Q: What does r2SCAN+D3(BJ) give for HfZrIrW3 (R3m, No. 160)?
A: The volume is 17.6 Å^3/atom.

Q: What does HSE03 give for Ti4SnTe8 (I-4m2, No. 119)?
A: The largest on-site spin moment is 0.909 μ_B.

Task: estimate the vdW-DF2 result for a S-on-Se substitution in a sheet of Mg2SeI2 (substituted fraction x = 1/7).
Answer: ionization energy 6.42 eV

Task: estimate the GGA-PBEsol result for Sr2PtPd3Si4 (C222).
Answer: electronic density of states near the Fermi level (within about 0.4 eV) 0.476 states/eV per atom

Q: What does BEEF-vdW give for Mg2Zn4S5N (Cm, No. 8) (intermediate pair)?
A: The calculated largest Eg near the Fermi energy is 2.324 eV and the calculated highest occupied to lowest unoccupied eigenvalue gap is 0.000 eV.

Q: What does GGA-PBEsol give for a Cr2NiB2(010) slab (Immm, No. 71) (10.8 Å thick layer)?
A: The electron work function is 5.42 eV.

Q: What does HSE give for a SrIr2Ge2(100) slab (I4/mmm, No. 139) (6.3 Å thick layer) (remark: doubtful)?
A: The electronic density of states near the Fermi level (within about 0.2 eV) is 0.384 states/eV per atom.

Q: What does r²SCAN give for a GeSi3(110) slab (I-42d, No. 122) (15.5 Å thick hydrogen-passivated film)?
A: The ionization energy is 4.66 eV.